First-principles data

crystal, symmetry, method, formation energy [eV/atom]
MgPt2Ga, I4/mmm, SCAN+rVV10, -0.90
gallium aluminum oxide (GaAlO3), R-3, PBEsol, -2.55